- TiN [Fm-3m], Sn migration by the interstitial mechanism: DFT-r2SCAN q_Bader(Sn) at the transition state 1.21 e, magnetic moment of Sn at the transition state 0 μ_B, relaxation volume at the saddle point 33.1 Å3, shortest Sn-N interatomic distance at the saddle point 2.00 Å, shortest Sn-Ti interatomic distance at the saddle point 2.30 Å
- Nb4N3 [I4/mmm], interstitial Sn: DFT-r2SCAN q_Bader(Sn) -0.55 e, magnetic moment on the Sn atom 0 μ_B, relaxation volume 21.9 Å3, d_min(Sn-Nb) 2.50 Å, d_min(Sn-N) 3.04 Å
- baddeleyite-type hafnium oxide, Sn dopant on a Hf site neighboring an interstitial Cu atom, charge +1, atom: Sn with 7 O at 2.05 to 2.54 Å and 1 Cu at 2.54 Å, part of the defect: DFT-r2SCAN ground-state q_Bader(Sn) 2.52 e
- β-gallium oxide [No. 12], Al dopant on a Ga site neighboring a Sn dopant on a Ga site, charge +1, on the Ga site with 6 O at 1.94 to 2.07 Å, atom: Sn with 6 O at 2.01 to 2.11 Å, part of the defect: DFT-r2SCAN ground-state q_Bader(Sn) 2.55 e